DFT results

Li6Nb5WOF35 (P1) by optB86b-vdW -> density 3.87 g cm⁻³, formation energy ΔE<sub>cp</sub> relative to the most competing phases 31 meV per atom
HgF<sub>2</sub>·H<sub>2</sub>O (P2<sub>1</sub>) by r2SCAN+rVV10 -> density 6.87 g cm⁻³, formation energy ΔE<sub>cp</sub> relative to the most competing phases 15 meV per atom, cohesive energy (E<sub>coh</sub>) 3.03 eV per atom
Au1 Ba1 H1 (P4/nmm) by r²SCAN -> density 7.59 g cm⁻³, formation energy ΔE<sub>cp</sub> relative to the most competing phases 101 meV per atom, cohesive energy (E<sub>coh</sub>) 3.22 eV per atom
Cs2 Ir5 O10 (C2/m) by r²SCAN -> density 7.78 g cm⁻³, formation energy ΔE<sub>cp</sub> relative to the most competing phases 101 meV per atom, cohesive energy (E<sub>coh</sub>) 4.79 eV per atom, N(E<sub>F</sub>) 0.43 per eV per atom
Gd1 N1 O3 Rb2 Th1 (Pm) by r2SCAN+rVV10 -> density 6.91 g cm⁻³, formation energy ΔE<sub>cp</sub> relative to the most competing phases 62 meV per atom, cohesive energy (E<sub>coh</sub>) 5.73 eV per atom
HfZrOsIn2 (I4mm) by r²SCAN -> density 10.99 g cm⁻³, cohesive energy (E<sub>coh</sub>) 5.31 eV per atom, N(E<sub>F</sub>) 0.435 per eV per atom
Mo3 Re1 Si8 (C2/m) by r²SCAN -> density 7.30 g cm⁻³, formation energy ΔE<sub>cp</sub> relative to the most competing phases 28 meV per atom, cohesive energy (E<sub>coh</sub>) 5.57 eV per atom, N(E<sub>F</sub>) 0.22 per eV per atom
Gd7GaNbV7O32 (Cm) by HSE06 -> density 5.48 g cm⁻³, formation energy ΔE<sub>cp</sub> relative to the most competing phases 58 meV per atom